Computed values

formula  space group  case  functional  remark  result
Rb6AlSb3  P21/m  electrons  r2SCAN + SOC  The undoped crystal's own electrons and holes change the coefficient by 10 μV/K or more up to 10¹⁸ per cm³ at 900 K, and the second set's often at heavier doping and lower temperature too. Those values hang on the gap, and on giving electrons and holes the same relaxation time. r2SCAN usually makes a gap too narrow. HSE06 gives these bands a gap of 0.89 eV  peak τ-scaled power factor σS²/τ at 300 K 4.1 ×10¹⁰ W/(m K² s); peak τ-scaled power factor σS²/τ at 600 K 10 ×10¹⁰ W/(m K² s); peak τ-scaled power factor σS²/τ at 900 K 16 ×10¹⁰ W/(m K² s)
AgZn2InTe4  I-42m  electrons  r2SCAN + SOC  -  maximum S²σ/τ at 600 K for abs(S) ≥ 100 μV/K 3.1 ×10¹⁰ W/(m K² s)
CsCa(NO₂)₃  R3  electrons  HSE06 + SOC  The electrons are so heavy that they may hop rather than move in bands, which the calculation assumes  peak τ-scaled power factor σS²/τ at 300 K 11 ×10¹⁰ W/(m K² s); peak τ-scaled power factor σS²/τ at 600 K 12 ×10¹⁰ W/(m K² s); peak τ-scaled power factor σS²/τ at 900 K 10 ×10¹⁰ W/(m K² s)
In₂Te₂Se  Cc  holes  r2SCAN + SOC  -  peak τ-scaled power factor σS²/τ at 300 K 5.9 ×10¹⁰ W/(m K² s); peak τ-scaled power factor σS²/τ at 600 K 17 ×10¹⁰ W/(m K² s); peak τ-scaled power factor σS²/τ at 900 K 26 ×10¹⁰ W/(m K² s)
AlSe  P63/mmc  electrons  r2SCAN + SOC  -  maximum S²σ/τ at 300 K for abs(S) ≥ 100 μV/K 14 ×10¹⁰ W/(m K² s)
dibarium trisilicate (Ba₂Si₃O₈)  P2₁  holes  HSE06 + SOC  The holes are so heavy that they may hop rather than move in bands, which the calculation assumes  peak τ-scaled power factor σS²/τ at 300 K 1.1 ×10¹⁰ W/(m K² s); peak τ-scaled power factor σS²/τ at 600 K 1.1 ×10¹⁰ W/(m K² s); peak τ-scaled power factor σS²/τ at 900 K 1.1 ×10¹⁰ W/(m K² s)
magnesium indium telluride (MgIn₂Te₄)  I4̄  holes  r2SCAN + SOC  -  peak τ-scaled power factor σS²/τ at 300 K 7.0 ×10¹⁰ W/(m K² s); peak τ-scaled power factor σS²/τ at 600 K 20 ×10¹⁰ W/(m K² s); peak τ-scaled power factor σS²/τ at 900 K 35 ×10¹⁰ W/(m K² s)
CsCuS₄  P2₁2₁2₁  electrons  r2SCAN + SOC  -  peak τ-scaled power factor σS²/τ at 300 K 31 ×10¹⁰ W/(m K² s); peak τ-scaled power factor σS²/τ at 600 K 31 ×10¹⁰ W/(m K² s); peak τ-scaled power factor σS²/τ at 900 K 28 ×10¹⁰ W/(m K² s)